Computed values

Calculations on Cr3Ru in P4/mmm with PBEsol+DMFT yield a maximum long-time d-shell magnetic moment in the paramagnetic phase of 0.598 μB, a highest instantaneous on-site magnetic moment of the d electrons of 2.155 μB and a ratio of the quasiparticle effective mass to the band mass of 1.506.
With HSE06 hybrid DFT, we obtain for MgZr3C2 in P63/mmc a D(E) averaged from about 0.4 eV below to about 0.4 eV above E_F of 0.409 states/eV per atom.
Calculations on neutral In on the Sn site in InNi8Sn2 in Immm (supercell size: 33 atoms) with DFT-LDA yield a D(E) averaged from about 0.4 eV below to about 0.4 eV above E_F of 0.978 states/eV per atom.
Calculations on Sn-site Al (next to 2 Ge and 2 Si) in GeSi9Sn2 in P1 (1/4 substitution) with r2SCAN meta-GGA yield an a-axis length of 3.894 Å, a b of 6.956 Å, a unit cell dimension c of 10.54 Å, a mean dopant-site bond length (CN = 4) of 2.456 Å and an atomic volume change ΔΩ/Ω_0 of -1.575 %.
Calculations on the (11-20) surface of AuBaGe in P-6m2 (8.9 Å thick layer) with DFT (PBEsol) yield a γ_surf of 0.79 J/m^2.
With PET-OMAD-S (machine-learned potential), we obtain for N-site S (next to 2 Hf, 2 Nb and 2 Ti) in HfN4NbTi2 in Cmmm (1/16 substitution) a substitution energy of 2.62 eV.
Calculations on a (010) film of Cr2O3 (about 8 Å thick, with Mn for the outermost Cr) with MS-B86bl yield a total magnetic moment per atom of 1.40 Bohr magnetons per atom.
With HSE06+D3(BJ), we obtain for Se18S8I in C2 (middle pair) (remark: doubtful: it includes the strain energy of another functional's geometry) an E_int of the pair (< 0 for attraction) of -0.263 eV.
With HSE06 hybrid DFT, we obtain for I substituting for S (site 6 of 8) in ZnS in P3m1 (1 in 24) (remark: doubtful: it includes the strain energy of another functional's geometry) a substitution energy of 3.16 eV.
With r2SCAN meta-GGA, we obtain for Sn-site In (site 1 of 3) in HfO8Sn3 in Cm (1/9 substitution) an a-axis length of 15.22 Å, a b of 3.209 Å, a unit cell dimension c of 10.70 Å, a mean dopant-site bond length (CN = 6) of 2.150 Å and an atomic volume change ΔΩ/Ω_0 of 1.174 %.
With GW (G₀W₀@r2SCAN), we obtain for Mg3S2Se2Zn in Pm a computed energy band gap of 4.14 eV.
With PET-MAD-S 1.6 (machine-learned potential), we obtain for the (11-20) surface of Lu2O2Se (lutetium oxyselenide) in P-3m1 (7.4 Å thick layer) a γ_surf of 1.25 J/m^2.
Calculations on a neutral Ti vacancy (site 2 of 4) in ZrTi7N8 in Cmmm (32-atom cell) with r2SCAN meta-GGA yield a mean radial shift ⟨Δr⟩ of the defect's first neighbours (negative if inward) of 0.059 Å and a max. displacement of host atoms of 0.103 Å.
Calculations on MgPtAgGa in F-43m with r2SCAN+SOC yield a D(E) averaged from about 0.2 eV below to about 0.2 eV above E_F of 0.289 states/eV per atom and a ⟨v_F⟩ of 10.95 10⁵ m/s.
With r2SCAN meta-GGA, we obtain for the (100) surface of AlNNiSc in P4/nmm (6.6 Å thick layer) a γ_surf of 1.67 J/m^2.
With PET-MAD-S 1.6 (machine-learned potential), we obtain for AuMgPdZn5 in C2/m a VRH shear modulus G of 31.03 GPa, an aggregate Young's modulus Y (VRH) of 83.12 GPa, a maximum phonon frequency at Γ (simulation cell) of 330.2 cm⁻¹, a mixing enthalpy with respect to Immm MgPd2Zn5 and Immm MgAu2Zn5 of 0.284 meV atom⁻¹, a Hill-averaged Poisson ratio of 0.339 and a longitudinal wave velocity of the polycrystalline aggregate of 3.816 km s⁻¹.